First-principles data

With SG4, we obtain for Pb3CdSe4 (I4/mmm, no. 139) (at p = 8 GPa) a calculated band gap of 0.00 eV. Calculations on TiIn2AlO6 (R3, no. 146) ((0001) plane strained biaxially by +2%) with PBEsol yield an electronic density of states near the Fermi level (within about 0.2 eV) of 0.350 states/eV per atom, a spin polarization ratio near the Fermi energy of 65.81 %, a max. atomic spin moment m_s of 0.465 μB, a total energy per atom referenced to zero strain of 9.033 meV per atom and an average in-plane stress (tensile positive) of 6.970 GPa. Calculations on LiAg2Cl3 (Fmmm) with DD-RSH-CAM yield a median energy of optical excitations of 11.41 eV. Calculations on Ir3NiCu2 (P4mm, no. 99) with BEEF-vdW yield a cell volume per atom of 13.4 Å^3/atom. With PBEsol, we obtain for Al6Te2S (C2/m, no. 12) a density of 4.013 g/cm^3, a mean NN distance of 2.630 Å, a cell parameter a of 12.52 Å, a lattice parameter b of 3.717 Å, a c of 8.059 Å and a lattice angle β of the conventional cell of 97.39 °. With r²SCAN, we obtain for MgPtF6 (P-31c, no. 163) a density of 5.765 g/cm^3, a mean NN distance of 1.949 Å, a cell parameter a of 4.898 Å, a c of 9.242 Å and a ⟨d⟩ from the Mg site to its 6 NNs of 1.992 Å. With PET-MAD-S 1.6 (machine-learned potential), we obtain for calcium dihydride (CaH2) (Fm-3m, no. 225) ((001) plane strained biaxially by -1%) a total energy per atom referenced to zero strain of 0.840 meV per atom and an average in-plane stress (tensile positive) of -1.016 GPa. With AM05, we obtain for Co4ZnAl3 (P4/mmm, no. 123) (keeping the Co4ZnGa3 lattice) an electronic density of states near the Fermi level (within about 0.2 eV) of 0.340 states/eV per atom. With PBEsol, we obtain for Au3Mg (I4/mmm, no. 139) (+2% axial strain along [001] at fixed cross-section) an electronic density of states near the Fermi level (within about 0.2 eV) of 0.304 states/eV per atom, a mean carrier speed at the Fermi energy of 11.17 10⁵ m/s, a total energy per atom referenced to zero strain of 3.265 meV per atom and an applied uniaxial stress (σ > 0 for tension) of 3.187 GPa. With MS0, we obtain for Sn7STe6 (C2/m, no. 12) (remark: doubtful: it includes the strain energy of another functional's geometry) an E_form of -0.24 eV/atom. With PBEsol, we obtain for ordered Ba0.5Sr0.5ZrO3 (R3m, no. 160) (remark: doubtful: the result may have an error that comes from the set-up or the analysis) an electron band mass of 0.59 m0. With LDA, we obtain for Na2YSbTe4 (P2/m, no. 10) a reciprocal of the direction-averaged inverse hole effective mass of 0.295 m0.